Simulation summary

## free-standing 2H-MoTe2 monolayer with an adsorbed Mg atom
HSE06 results
remark: not checked against measurements
binding energy of the free neutral atom to the sheet (positive if bound): 0.14 eV

## 1T-PtSe2 (monolayer, free-standing), defect: S adatom
r²SCAN+rVV10 results
remark: depends on the cell's size; not checked against measurements
binding energy of the free neutral atom to the sheet (positive if bound): 2.54 eV

## free-standing 2H-WTe2 monolayer with an adsorbed Ni atom
HSE06 results
remark: the same atoms are lower as another defect; not checked against measurements
binding energy of the free neutral atom to the sheet (positive if bound): 1.57 eV

## extra H atom at an interstitial site inside free-standing monolayer GaSe
HSE06 results
remark: not checked against measurements
binding energy of the free neutral atom to the sheet (positive if bound): 0.60 eV

## an adatom of Ti on free-standing monolayer WS2 (2H) under 2% biaxial tension
r²SCAN+rVV10 results
remark: not checked against measurements
binding energy of the free neutral atom to the sheet (positive if bound): 2.71 eV